Calculated properties

According to PBE, a (010) slab of TiSi2 (titanium disilicide) [Immm, no. 71] (5.1 Å film) has a work function of 4.27 eV. Experimentally, TiSi2 (Fddd) has a work function of 3.95 eV. At the PBEsol level, a (11-20) slab of LaTiAl4 intermetallic [P6/mmm, no. 191] (4.5 Å film) shows a work function of 4.24 eV. According to PBE+SOC, a sheet of ZrSeTe has a work function of 4.86 eV. According to PBE, the ordered Si1.5Ge0.5C (100) surface [I-4m2, no. 119] (6.5 Å film) has a work function of 4.64 eV. At the RPBE level, a (10-10) slab of CoCu intermetallic [P6_3/mmc, no. 194] (8.5 Å film) shows a work function of 4.00 eV. According to WC, a (110) slab of Ti2CuAl intermetallic [Pmmm, no. 47] (9.2 Å film) has a work function of 4.34 eV. According to LDA, the ordered W0.5Mo0.5N (100) surface [Imm2, no. 44] (8.5 Å film) has a work function of 4.70 eV. According to r²SCAN, a (010) slab of hafnium zirconium nitride HfZr2N3 [C2/m, no. 12] (14.4 Å film) has a work function of 3.08 eV. At the r²SCAN level, the (11-20) surface of Al4C2Si [R-3m] (8.9 Å film) shows a work function of 4.05 eV. According to r²SCAN, a freestanding sheet of NiTe (nickel monotelluride) [R-3m, no. 166] (3 layers) has a work function of 4.67 eV. According to LDA, a (001) slab of Ni3Sn4 intermetallic [C2/m, no. 12] (10.0 Å film) has a work function of 4.33 eV. According to rev-vdW-DF2, a freestanding sheet of PdAs2 (palladium diarsenide) [I4/mmm, no. 139] (2 layers) has a work function of 4.68 eV. At the PBE level, the B2 W0.5Mo0.5 (110) surface (9.0 Å film) shows a work function of 4.70 eV. According to rev-vdW-DF2, a (001) slab of TaW2 intermetallic [Fmmm, no. 69] (6.8 Å film) has a work function of 5.07 eV. According to PBEsol, the β-tin-type indium monoantimonide (100) surface (17.4 Å film) has a work function of 4.23 eV. In experiments on InSb (F-43m), the work function is 4.77 eV (300 K, photoelectric emission). At the PBE level, the (11-20) surface of AuCu3 [R-3m] (6.7 Å film) (remark: doubtful: the k-mesh, or the interpolation on it, may be too coarse) shows a work function of 4.26 eV.